Calculated properties

We ran PET-MAD-S 1.6 (machine-learned potential) on zinc-blende SiGe ([001]–[110] shear strain: +1.2%) and found that its lowest zone-centre optic mode frequency (negative when imaginary) is 410.5 cm-1, its mean κ_lat (T = 300 K) is 132.9 W/m·K and its average lattice thermal conductivity of the isotopically pure crystal at 300 K is 190.2 W/m·K.
We ran r2SCAN on tetragonal AgZnVO4 (I-4) and found that its lowest zone-centre optic mode frequency (negative when imaginary) is 63.91 cm-1.